Computed values

ordered Hf$_{0.5}$Zr$_{0.5}$O$_2$ (space group Pc, no. 7), vacancy–vacancy complex (V$_\text{O}$–V$_\text{Zr}$), on the O site with 2 Hf + 1 Zr neighbours at a mean 2.11 Å, net spin 1 μB at charge +1 and 0 μB at charge 0, in a metastable form at charge 0 / HISS (remark: such barriers missed their lab check, and real ones can be far lower) / classical electron-capture energy barrier from the crossing of the configuration-coordinate curves, initial charge +1 1.27 eV / non-radiative electron-capture barrier by Marcus theory, starting from charge state +1 1.09 eV
corundum (Al$_2$O$_3$), F–vacancy complex (F$_\text{O}$–V$_\text{O}$), net spin 1 μB at charge 0 and 0 μB at charge -1 / r2SCAN meta-GGA (remark: such barriers missed their lab check, and real ones can be far lower) / classical electron-capture energy barrier from the crossing of the configuration-coordinate curves, initial charge 0 0.06 eV / non-radiative electron-capture barrier by Marcus theory, starting from charge state 0 0.06 eV
zinc-blende BN, vanadium incorporated on the B sublattice, net spin 2 μB at charge 0 and 3 μB at charge -1 / r2SCAN meta-GGA (remark: such barriers missed their lab check, and real ones can be far lower) / classical electron-capture energy barrier from the crossing of the configuration-coordinate curves, initial charge 0 0.06 eV / non-radiative electron-capture barrier by Marcus theory, starting from charge state 0 0.06 eV
c-Si, Sb–Si complex (Sb$_\text{Si}$–Si$_\text{i}$), net spin 1 μB at charge 0 and 0 μB at charge -1 / DD-r²SCAN (remark: it has rearranged away from the named sites; such barriers missed their lab check, and real ones can be far lower) / classical electron-capture energy barrier from the crossing of the configuration-coordinate curves, initial charge 0 1.27 eV / non-radiative electron-capture barrier by Marcus theory, starting from charge state 0 0.55 eV
anatase TiO2 (space group I41/amd), vacancy of Ti, net spin 1 μB at charge -3 and 0 μB at charge -4 / DD-r²SCAN (remark: one charge is never the lowest (negative U); such barriers missed their lab check, and real ones can be far lower) / classical electron-capture energy barrier from the crossing of the configuration-coordinate curves, initial charge -3 0.14 eV
zinc-blende GaAs, Pd incorporated on the Ga sublattice (Pd$_\text{Ga}$), net spin 2 μB at charge -1 and 1 μB at charge -2 / HSE06 hybrid DFT (remark: the spin is unsure; from an extrapolated curve; such barriers missed their lab check, and real ones can be far lower) / classical electron-capture energy barrier from the crossing of the configuration-coordinate curves, initial charge -1 0.02 eV / classical barrier to hole trapping by the defect in charge state -2, from configuration-coordinate curves 1.44 eV
wurtzite AlN, Sr incorporated on the Al sublattice (Sr$_\text{Al}$), net spin 3 μB at charge +2 and 2 μB at charge +1, in a metastable form at charge +1 / DD-r²SCAN (remark: the spin is unsure; such barriers missed their lab check, and real ones can be far lower) / classical barrier to hole trapping by the defect in charge state +1, from configuration-coordinate curves 0.00 eV / Marcus-theory energy barrier to hole capture, initial charge +1 0.00 eV
diamond (C), substitutional Pt dopant (Pt$_\text{C}$), net spin 0 μB at charge +2 and 1 μB at charge +1 / HSE06 hybrid DFT (remark: such barriers missed their lab check, and real ones can be far lower) / classical barrier to hole trapping by the defect in charge state +1, from configuration-coordinate curves 0.97 eV / Marcus-theory energy barrier to hole capture, initial charge +1 0.75 eV
alpha-GaN, P–Sc complex (P$_\text{N}$–Sc$_\text{Ga}$), net spin 1 μB at charge +1 and 0 μB at charge 0 / r2SCAN meta-GGA (remark: the pair isn't bound at some charges; one charge would lose its carrier to a band; such barriers missed their lab check, and real ones can be far lower) / classical barrier to hole trapping by the defect in charge state 0, from configuration-coordinate curves 0.08 eV
α-quartz SiO$_2$, P–vacancy complex (P$_\text{Si}$–V$_\text{Si}$), net spin 1 μB at charge 0 and 0 μB at charge -1, in a metastable form at charge -1 / HSE06 hybrid DFT (remark: one vibration describes it poorly; such barriers missed their lab check, and real ones can be far lower) / classical barrier to hole trapping by the defect in charge state -1, from configuration-coordinate curves 1.91 eV / Marcus-theory energy barrier to hole capture, initial charge -1 0.54 eV
baddeleyite (ZrO$_2$), Be incorporated on the Zr sublattice (Be$_\text{Zr}$), net spin 1 μB at charge -1 and 0 μB at charge -2 / DD-r²SCAN (remark: it has rearranged away from the named sites; one charge is never the lowest (negative U); the host also self-traps holes; from an extrapolated curve; such barriers missed their lab check, and real ones can be far lower) / classical barrier to hole trapping by the defect in charge state -2, from configuration-coordinate curves 0.00 eV / Marcus-theory energy barrier to hole capture, initial charge -2 0.00 eV
wurtzite ZnO (space group P63mc), N on O's site next to interstitial H, net spin 1 μB at charge +3 and 0 μB at charge +2 / DD-r²SCAN (remark: one charge is never the lowest (negative U); the pair isn't bound at some charges; from an extrapolated curve; such barriers missed their lab check, and real ones can be far lower) / classical electron-capture energy barrier from the crossing of the configuration-coordinate curves, initial charge +3 0.27 eV
cubic Y$_2$O$_3$, Y vacancy (V$_\text{Y}$), on the Y site with 6 O neighbours at a mean 2.28 Å, net spin 0 μB at charge -1 and 1 μB at charge -2, in a metastable form at charge -2 / DD-r²SCAN (remark: one charge is never the lowest (negative U); a lower electronic state was found; the carrier changes its orbital on the way; one vibration describes it poorly; from an extrapolated curve; such barriers missed their lab check, and real ones can be far lower) / classical electron-capture energy barrier from the crossing of the configuration-coordinate curves, initial charge -1 0.02 eV
tetragonal SrTiO3 (space group I4/mcm), Hg on Ti's site, net spin 1 μB at charge +1 and 0 μB at charge 0, in a metastable form at charge +1 / DD-r²SCAN (remark: one charge is never the lowest (negative U); depends on the cell's size; may include a distortion of the host itself; from an extrapolated curve; such barriers missed their lab check, and real ones can be far lower) / classical barrier to hole trapping by the defect in charge state 0, from configuration-coordinate curves 0.03 eV
monoclinic HfO$_2$, Ti–N complex (Ti$_\text{Hf}$–N$_\text{i}$), net spin 0 μB at charge +1 and 1 μB at charge 0, in a metastable form at charge 0 / HSE06 hybrid DFT (remark: one charge is never the lowest (negative U); the host also self-traps holes; such barriers missed their lab check, and real ones can be far lower) / classical barrier to hole trapping by the defect in charge state 0, from configuration-coordinate curves 2.03 eV / Marcus-theory energy barrier to hole capture, initial charge 0 1.82 eV
α-quartz GeO2 (space group P3121), vacancy of Ge, net spin 0 μB at charge -2 and 1 μB at charge -3, in a metastable form at charge -2 / HISS (remark: a lower electronic state was found; one charge is never the lowest (negative U); an unsure charge correction; the carrier changes its orbital on the way; one vibration describes it poorly; from an extrapolated curve; such barriers missed their lab check, and real ones can be far lower) / classical electron-capture energy barrier from the crossing of the configuration-coordinate curves, initial charge -2 0.03 eV
c-boron monoarsenide, copper on the boron site, total magnetic moment 1 μB for q = -1 and 0 μB for q = -2 / DD-r²SCAN (remark: from an extrapolated curve; such barriers missed their lab check, and real ones can be far lower) / classical barrier to hole trapping by the defect in charge state -2, from configuration-coordinate curves 2.09 eV
zinc-blende CdTe, Ti incorporated on the Cd sublattice (Ti$_\text{Cd}$), net spin 1 μB at charge +1 and 2 μB at charge 0 / r2SCAN meta-GGA (remark: from an extrapolated curve; such barriers missed their lab check, and real ones can be far lower) / classical barrier to hole trapping by the defect in charge state 0, from configuration-coordinate curves 0.28 eV
sinoite (Si$_2$N$_2$O), Ge incorporated on the Si sublattice (Ge$_\text{Si}$), net spin 1 μB at charge -1 and 0 μB at charge -2 / DD-r²SCAN (remark: one charge is never the lowest (negative U); it has rearranged away from the named sites; the same atoms are lower as another defect; one vibration describes it poorly; such barriers missed their lab check, and real ones can be far lower) / classical electron-capture energy barrier from the crossing of the configuration-coordinate curves, initial charge -1 0.01 eV / non-radiative electron-capture barrier by Marcus theory, starting from charge state -1 0.00 eV / Marcus-theory energy barrier to hole capture, initial charge -2 1.48 eV
beta-Si$_3$N$_4$ (space group P6$_3$/m, no. 176), O–vacancy complex (O$_\text{N}$–V$_\text{N}$), on the N site with 3 Si neighbours at a mean 1.73 Å and the N site with 3 Si neighbours at a mean 1.74 Å, net spin 0 μB at charge 0 and 1 μB at charge -1, in a metastable form at charge -1 / r2SCAN meta-GGA (remark: from an extrapolated curve; such barriers missed their lab check, and real ones can be far lower) / classical electron-capture energy barrier from the crossing of the configuration-coordinate curves, initial charge 0 0.03 eV / classical barrier to hole trapping by the defect in charge state -1, from configuration-coordinate curves 2.28 eV
bixbyite In$_2$O$_3$ (space group Ia$\bar{3}$, no. 206), Rh incorporated on the In sublattice (Rh$_\text{In}$), on the In site with 6 O neighbours at a mean 2.18 Å, net spin 1 μB at charge +1 and 0 μB at charge 0 / DD-r²SCAN (remark: the host also self-traps holes; such barriers missed their lab check, and real ones can be far lower) / classical barrier to hole trapping by the defect in charge state 0, from configuration-coordinate curves 0.57 eV / Marcus-theory energy barrier to hole capture, initial charge 0 0.44 eV
ZnGaInO$_4$ (space group P2/m, no. 10), Al–vacancy complex (Al$_\text{Zn}$–V$_\text{Zn}$), with its cations ordered, net spin 1 μB at charge 0 and 0 μB at charge -1 / DD-r²SCAN (remark: one charge is never the lowest (negative U); the carrier changes its orbital on the way; such barriers missed their lab check, and real ones can be far lower) / classical electron-capture energy barrier from the crossing of the configuration-coordinate curves, initial charge 0 0.19 eV / non-radiative electron-capture barrier by Marcus theory, starting from charge state 0 0.30 eV / Marcus-theory energy barrier to hole capture, initial charge -1 0.01 eV
rutile SnO$_2$, Zn incorporated on the Sn sublattice (Zn$_\text{Sn}$), net spin 1 μB at charge -1 and 0 μB at charge -2 / DD-r²SCAN (remark: the carrier changes its orbital on the way; from an extrapolated curve; such barriers missed their lab check, and real ones can be far lower) / classical barrier to hole trapping by the defect in charge state -2, from configuration-coordinate curves 0.09 eV
hexagonal La2O3 (space group P-3m1), C on O's site, net spin 0 μB at charge +4 and 1 μB at charge +3, in a metastable form at charge +3 / DD-r²SCAN (remark: it has rearranged away from the named sites; one charge is never the lowest (negative U); from an extrapolated curve; such barriers missed their lab check, and real ones can be far lower) / classical electron-capture energy barrier from the crossing of the configuration-coordinate curves, initial charge +4 0.39 eV